{"formula": "barium magnesium antimonide (BaMg₂Sb₂)", "sg": "P3̄m1, No. 164", "case": "(202̄1) slab", "xc": "r²SCAN+rVV10", "surface formation energy [J/m2]": 0.64}
{"formula": "nickel silicide (Ni₅Si)", "sg": "Cmmm, No. 65", "case": "(010) slab", "xc": "r²SCAN", "surface formation energy [J/m2]": 2.40}
{"formula": "(100) Pb₂B₂O₅ surface", "sg": "P2₁/c, No. 14", "xc": "r²SCAN+rVV10", "surface formation energy [J/m2]": 0.41}
{"formula": "(011̄5) GaZnAsTe surface", "sg": "R3m, No. 160", "xc": "r²SCAN+rVV10", "remark": "may be polar", "surface formation energy [J/m2]": 0.76}
{"formula": "(111̄) HgCu₂SiSe₃S surface", "sg": "Cm, No. 8", "xc": "r²SCAN+rVV10", "surface formation energy [J/m2]": 0.55}
{"formula": "scandium aluminum nitride (Sc₄AlN₃)", "sg": "P6₃/mmc, No. 194", "case": "(101̄1) slab", "xc": "r²SCAN", "surface formation energy [J/m2]": 1.63}
{"formula": "(114) kesterite SnZnAg₂Te₄ surface", "xc": "r²SCAN+rVV10", "remark": "perhaps lowered by a distortion", "surface formation energy [J/m2]": 0.45}
{"formula": "(113̄) α-PtNa₂O₃ surface", "sg": "C2/c, No. 15", "xc": "r²SCAN", "remark": "may be polar", "surface formation energy [J/m2]": 1.47}
{"formula": "Sr-Ag-Zn compound Sr₃AgZn", "sg": "P2₁/m, No. 11", "case": "(101̄) slab", "xc": "r²SCAN", "surface formation energy [J/m2]": 0.50}
{"formula": "Ti-Ru compound Ti₅Ru₃", "sg": "P4/mmm, No. 123", "case": "(001) slab", "xc": "r²SCAN", "surface formation energy [J/m2]": 2.22}
{"formula": "(100) zircon-type dysprosium orthovanadate surface", "xc": "r²SCAN+rVV10", "surface formation energy [J/m2]": 0.82}
{"formula": "Th5Rh2", "sg": "C2/c", "case": "(311) surface", "xc": "r²SCAN", "surface formation energy [J/m2]": 1.28}
{"formula": "W3B2", "sg": "Cmmm", "case": "(010) surface", "xc": "r²SCAN", "surface formation energy [J/m2]": 2.97}
{"formula": "Ni3ZnB2", "sg": "C2/m", "case": "(001) surface, no spin", "xc": "r²SCAN", "surface formation energy [J/m2]": 1.89}
{"formula": "palladium selenide (Pd₃Se₈)", "sg": "R3̄, No. 148", "case": "(112̄0) slab", "xc": "r²SCAN", "surface formation energy [J/m2]": 0.38}
{"formula": "(202̄1) InZr₂N MAX phase surface", "xc": "r²SCAN", "surface formation energy [J/m2]": 1.57}
{"formula": "Sr-Pd-Au compound SrPdAu₄", "sg": "P6̄m2, No. 187", "case": "(202̄1) slab", "xc": "r²SCAN", "surface formation energy [J/m2]": 0.97}
{"formula": "(101) Mg₃Se₂S surface", "sg": "Cc, No. 9", "xc": "r²SCAN", "surface formation energy [J/m2]": 0.58}
{"formula": "(311̄) In₃SbTe₃ surface", "sg": "Cm, No. 8", "xc": "r²SCAN+rVV10", "surface formation energy [J/m2]": 0.42}
{"formula": "Nb-W compound NbW₄", "sg": "R3̄m, No. 166", "case": "(011̄8) slab", "xc": "r²SCAN", "surface formation energy [J/m2]": 3.52}
{"formula": "ScRu6P4", "sg": "P-6m2", "case": "(30-31) surface", "xc": "r²SCAN", "surface formation energy [J/m2]": 2.20}
{"formula": "Ba3BiBO3", "sg": "P63/mmc", "case": "(11-28) surface", "xc": "r²SCAN+rVV10", "surface formation energy [J/m2]": 0.76}
{"formula": "mercury cadmium sulfide (HgCd₂S₃)", "sg": "Imm2, No. 44", "case": "(100) slab", "xc": "r²SCAN", "surface formation energy [J/m2]": 0.39}
{"formula": "Sc2ZrTe4", "sg": "C2/m", "case": "(001) surface", "xc": "r²SCAN+rVV10", "surface formation energy [J/m2]": 0.37}
{"formula": "(100) NaYSe₂O₆ surface", "sg": "Pna2₁, No. 33", "xc": "r²SCAN", "surface formation energy [J/m2]": 0.40}
{"formula": "CsAuCl₄ (caesium tetrachloroaurate)", "sg": "C2/c, No. 15", "case": "(311̄) slab", "xc": "r²SCAN+rVV10", "remark": "perhaps lowered by a distortion", "surface formation energy [J/m2]": 0.21}
{"formula": "ZnBe2Te3", "sg": "Cc", "case": "(33-1) surface", "xc": "r²SCAN", "surface formation energy [J/m2]": 0.39}
{"formula": "Tc-Ir compound TcIr₄", "sg": "I4/m, No. 87", "case": "(120) slab", "xc": "r²SCAN", "surface formation energy [J/m2]": 3.13}
{"formula": "Pr2Pd4P3", "sg": "I-4m2", "case": "(105) surface", "xc": "r²SCAN", "surface formation energy [J/m2]": 1.27}
{"formula": "(111) NiNdSiN surface", "sg": "P4/nmm, No. 129", "case": "NM calculation", "xc": "GGA-PBEsol", "surface formation energy [J/m2]": 1.51}
{"formula": "Sc-Mg-Au compound Sc₃MgAu₄", "sg": "Im3̄m, No. 229", "case": "(110) slab", "xc": "r²SCAN+rVV10", "surface formation energy [J/m2]": 1.34}
{"formula": "samarium platinum silicide (SmPtSi)", "sg": "I4₁md, No. 109", "case": "(101) slab", "xc": "r²SCAN", "surface formation energy [J/m2]": 1.48}